Computed values

film of rhombohedral CaCN2(01-12) on tetragonal Zr3GeO8(001); r2SCAN+rVV10 with HSE06 band edges; valence band lineup (film measured from the substrate) 2.06 eV; conduction band lineup (film measured from the substrate) 1.20 eV
F-43m CdS(110) on P-4m2 InGaP2(100) [zincblende (110)], fit 3; HSE06 (remark: this method missed its lab check); valence band lineup (film measured from the substrate) -1.17 eV; conduction band lineup (film measured from the substrate) -0.86 eV
film of cubic InSb(110) on tetragonal HgCdTe2(100) [zincblende (110)], coincidence cell 2; r2SCAN+rVV10 with HSE06 band edges (remark: not checked against measurements); valence band lineup (film measured from the substrate) 0.45 eV; conduction band lineup (film measured from the substrate) 0.10 eV
F-43m InAs(110) on I-42d ZnSnSb2(110); r2SCAN+rVV10 with HSE06 band edges (remark: not checked against measurements); valence band lineup (film measured from the substrate) -0.59 eV; conduction band lineup (film measured from the substrate) -0.66 eV
film of orthorhombic Si2N2O(010) on tetragonal Ba2SnO4(001); r2SCAN+rVV10 with HSE06 band edges; valence band lineup (film measured from the substrate) 0.67 eV; conduction band lineup (film measured from the substrate) 2.90 eV
film of hexagonal MoSe2(0001) on monoclinic SrNb2O6(101); r2SCAN+rVV10 with HSE06 band edges; valence band lineup (film measured from the substrate) 2.81 eV; conduction band lineup (film measured from the substrate) -0.30 eV
R-3m GeSb2Te4(0001) on Pnma Tl2BeF4(100); r2SCAN+rVV10 with HSE06 band edges; valence band lineup (film measured from the substrate) 2.39 eV
film of hexagonal K3P(10-10) on monoclinic As2Te3(100); r2SCAN+rVV10 with HSE06 band edges; valence band lineup (film measured from the substrate) 0.37 eV; conduction band lineup (film measured from the substrate) 0.58 eV
film of cubic Lu2Ti2O7(110) on orthorhombic ScAlN2(110) [wurtzite (10-10)]; r2SCAN+rVV10 with HSE06 band edges; valence band lineup (film measured from the substrate) -2.06 eV; conduction band lineup (film measured from the substrate) -1.99 eV
film of cubic ZnS(110) on rhombohedral BiFeO3(11-20); r2SCAN+rVV10 with HSE06 band edges; valence band lineup (film measured from the substrate) 0.87 eV; conduction band lineup (film measured from the substrate) 0.89 eV
film of tetragonal MgGeAs2(100) on tetragonal MgGeP2(100), coincidence cell 3; r2SCAN+rVV10 (remark: not checked against measurements); valence band lineup (film measured from the substrate) 0.43 eV; conduction band lineup (film measured from the substrate) -0.04 eV
I4/mmm Ba2ZnN2(101) on P4mm PbTiO3(100); r2SCAN+rVV10 with HSE06 band edges; valence band lineup (film measured from the substrate) 1.64 eV; conduction band lineup (film measured from the substrate) -0.04 eV
film of monoclinic As2Se3(010) on cubic BN(110); r2SCAN+rVV10 with HSE06 band edges; valence band lineup (film measured from the substrate) 2.00 eV; conduction band lineup (film measured from the substrate) -1.83 eV
I-42d AgAlSe2(101) on I-42d AgInS2(101); r2SCAN+rVV10 with dielectric-dependent hybrid r2SCAN band edges (remark: not checked against measurements); valence band lineup (film measured from the substrate) -0.01 eV; conduction band lineup (film measured from the substrate) 1.01 eV
film of tetragonal Sr4P2O(110) on rhombohedral CsGeI3(11-20); r2SCAN+rVV10 with HSE06 band edges; valence band lineup (film measured from the substrate) 0.85 eV; conduction band lineup (film measured from the substrate) 1.69 eV
Fm-3m LiI(100) on P213 RuSi(100); r2SCAN+rVV10 with HSE06 band edges; valence band lineup (film measured from the substrate) -1.62 eV; conduction band lineup (film measured from the substrate) 2.65 eV